With DFT-HSE06, we obtain for the (11-20) surface of Na5HCl4 [R-3m] (7.8 Å film) a z_max − z_min of the slab's atomic positions of 6.109 Å and a minimum interatomic distance of 2.240 Å.